Calculated properties

crystal; case; functional; remark; result
bilayer of GaSe-type GaInSe2 (Se-Ga-In-Se from the bottom) on ZrSe2 in AbC CaaC stacking; sites lettered from the bottom, anions in capitals, strained to a common lattice; DFT (LDA); not checked against measurements; "energy relative to AbC AbbA stacking 85.21 meV per unit cell; perpendicular distance between facing atomic planes of neighbouring layers 3.605 Å; potential step (top vacuum minus bottom vacuum) -70.7 mV"
parallel bilayer of GaSe-type AlS on PtS2 midway between AbC AbbA and AbC BccB stacking; sites lettered from the bottom, anions in capitals, strained to a common lattice; rev-vdW-DF2; not checked against measurements; "energy relative to AbC AbbA stacking 18.57 meV per unit cell; perpendicular distance between facing atomic planes of neighbouring layers 3.160 Å; potential step (top vacuum minus bottom vacuum) 181.5 mV"
bilayer of GaSe-type Ga2SSe (S-Ga-Ga-Se from the bottom) on HfS2 midway between AbC AbbA and AbC BccB stacking; sites lettered from the bottom, anions in capitals, strained to a common lattice; optB86b-vdW; "not checked against measurements; sensitive to the choice of valence shells"; "energy relative to AbC AbbA stacking 21.28 meV per unit cell; perpendicular distance between facing atomic planes of neighbouring layers 3.158 Å"